Computed values

We ran a collision-limit estimate on ωB97M-V//PBE0-D3(BJ) on the gas-phase reaction WO(NMe2)4 → WO(NMe2)3 + NMe2 (remark: not checked against measurements; unsure, as CCSD(T) disagrees) and found that its maximum possible log10 k∞ at 200 °C, k∞ in s⁻¹ is -1.2, its maximum possible log10 k∞ at 300 °C, k∞ in s⁻¹ is 2.5 and its maximum possible log10 k∞ at 400 °C, k∞ in s⁻¹ is 5.1.

When the gas-phase reaction BCl2(NHMe) → BCl2 + NHMe is calculated with a collision-limit estimate on r2SCAN-D4//PBE0-D3(BJ) (remark: not checked against measurements), the maximum possible log10 k∞ at 200 °C, k∞ in s⁻¹ is -36.9, the maximum possible log10 k∞ at 300 °C, k∞ in s⁻¹ is -27.1 and the maximum possible log10 k∞ at 400 °C, k∞ in s⁻¹ is -20.2.

When the gas-phase reaction TeBr → Te + Br is calculated with a collision-limit estimate on PBE0-D3(BJ) (remark: not checked against measurements; spin-orbit coupling is treated only roughly), the maximum possible log10 k∞ at 200 °C, k∞ in s⁻¹ is -10.7, the maximum possible log10 k∞ at 300 °C, k∞ in s⁻¹ is -6.3 and the maximum possible log10 k∞ at 400 °C, k∞ in s⁻¹ is -3.2.

When the gas-phase reaction [Nb(OMe)5]2 → 2 Nb(OMe)5 is calculated with a collision-limit estimate on ωB97M(2)//PBE0-D3(BJ) (remark: not checked against measurements), the maximum possible log10 k∞ at 200 °C, k∞ in s⁻¹ is 5.2, the maximum possible log10 k∞ at 300 °C, k∞ in s⁻¹ is 8.0 and the maximum possible log10 k∞ at 400 °C, k∞ in s⁻¹ is 9.9.

When the gas-phase reaction BBr3(SMe2) → BBr3 + Me2S is calculated with a collision-limit estimate on PBE0-D3(BJ) (remark: not checked against measurements), the maximum possible log10 k∞ at 200 °C, k∞ in s⁻¹ is 8.6, the maximum possible log10 k∞ at 300 °C, k∞ in s⁻¹ is 10.3 and the maximum possible log10 k∞ at 400 °C, k∞ in s⁻¹ is 11.4.

We ran a collision-limit estimate on PBE0-D3(BJ) on the gas-phase reaction SiMe3(StBu) → SiMe3 + StBu (remark: not checked against measurements) and found that its maximum possible log10 k∞ at 200 °C, k∞ in s⁻¹ is -20.5, its maximum possible log10 k∞ at 300 °C, k∞ in s⁻¹ is -13.5 and its maximum possible log10 k∞ at 400 °C, k∞ in s⁻¹ is -8.6.

When the gas-phase reaction SiMe2(NMe2)2 → SiMe2(NMe2) + NMe2 is calculated with a collision-limit estimate on r2SCAN-D4//PBE0-D3(BJ) (remark: not checked against measurements), the maximum possible log10 k∞ at 200 °C, k∞ in s⁻¹ is -19.6, the maximum possible log10 k∞ at 300 °C, k∞ in s⁻¹ is -12.7 and the maximum possible log10 k∞ at 400 °C, k∞ in s⁻¹ is -7.8.

When the gas-phase reaction PMe2Et → PMe2 + Et is calculated with a collision-limit estimate on r2SCAN-D4//PBE0-D3(BJ) (remark: not checked against measurements), the maximum possible log10 k∞ at 200 °C, k∞ in s⁻¹ is -9.7, the maximum possible log10 k∞ at 300 °C, k∞ in s⁻¹ is -4.6 and the maximum possible log10 k∞ at 400 °C, k∞ in s⁻¹ is -1.0.

We ran a collision-limit estimate on CCSD(T)//PBE0-D3(BJ) on the gas-phase reaction ZnCl(hfac) → ZnCl + hfac (hfac: hexafluoroacetylacetonato) (remark: not checked against measurements) and found that its maximum possible log10 k∞ at 200 °C, k∞ in s⁻¹ is -27.9, its maximum possible log10 k∞ at 300 °C, k∞ in s⁻¹ is -19.6 and its maximum possible log10 k∞ at 400 °C, k∞ in s⁻¹ is -13.7.

When the gas-phase reaction AlMe2(CH2Ph) → AlMe2 + CH2Ph is calculated with a collision-limit estimate on ωB97M-V//PBE0-D3(BJ) (remark: not checked against measurements), the maximum possible log10 k∞ at 200 °C, k∞ in s⁻¹ is -14.7, the maximum possible log10 k∞ at 300 °C, k∞ in s⁻¹ is -8.8 and the maximum possible log10 k∞ at 400 °C, k∞ in s⁻¹ is -4.6.

When the gas-phase reaction AgMe → Ag + Me is calculated with a collision-limit estimate on r2SCAN-D4//PBE0-D3(BJ) (remark: not checked against measurements), the maximum possible log10 k∞ at 200 °C, k∞ in s⁻¹ is -3.3, the maximum possible log10 k∞ at 300 °C, k∞ in s⁻¹ is 0.1 and the maximum possible log10 k∞ at 400 °C, k∞ in s⁻¹ is 2.5.

When the gas-phase reaction Hf(NMe2)(OMe)3 → Hf(OMe)3 + NMe2 is calculated with a collision-limit estimate on ωB97M-V//PBE0-D3(BJ) (remark: not checked against measurements), the maximum possible log10 k∞ at 200 °C, k∞ in s⁻¹ is -20.7, the maximum possible log10 k∞ at 300 °C, k∞ in s⁻¹ is -13.5 and the maximum possible log10 k∞ at 400 °C, k∞ in s⁻¹ is -8.4.